Simulation summary

crystal	space group	functional	remark	highest-frequency Γ mode without LO–TO splitting [cm-1]
SrVSiO5	C2/c	r²SCAN+U	has imaginary modes; without LO-TO splitting	957